We ran r²SCAN+rVV10//rev-vdW-DF2 on the reaction RhH(PF3)2* + H* → Rh(PF3)2* + H2* on the Rh(111) surface (remark: this method puts whole depositions too far uphill; a bond is so stretched that an adsorbate may be little more than its pieces; a ligand is bound by another atom than usual; the slab's lower magnetic state isn't used) and found that its reaction energy (each species adsorbed separately) is 0.78 eV.